Simulation summary

At the DFT (PBEsol) level, In4P3Bi (I-42m) shows an E<sub>form</sub> of -0.09 eV per atom.
According to DFT (PBE), IrCuGa2 (P4/mmm) (remark: doubtful: it includes the strain energy of another functional's geometry) has an E<sub>form</sub> of -0.15 eV per atom.
According to DFT (PBEsol), half-Heusler MgAuSn has an E<sub>form</sub> of -0.48 eV per atom.
At the DFT (PBEsol) level, TiAgPt<sub>2</sub> (P-6m2) shows an E<sub>form</sub> of -0.43 eV per atom.
According to DFT (LDA), TiSiC<sub>2</sub> (P-4m2) has an E<sub>form</sub> of -0.01 eV per atom.
According to DFT (LDA), RuRhAgTi (F-43m) has an E<sub>form</sub> of -0.08 eV per atom.
According to DFT (PBEsol), RuNiSi2 (P4/mmm) has an E<sub>form</sub> of -0.54 eV per atom.
According to PET-OMat-S (machine-learned potential), Pb<sub>2</sub>CdTe<sub>3</sub> (P-3m1) has an E<sub>form</sub> of -0.37 eV per atom.